We ran r²SCAN with the RPA's correction on a neutral O vacancy in SiO2 (I-42d) and found that its RPA-corrected E_f(VX) for the most electronegative element X is 5.42 eV.
When a neutral O vacancy in GeSi2O6 (C2/c) is calculated with r²SCAN with the RPA's correction, the RPA-corrected E_f(VX) for the most electronegative element X is 4.44 eV.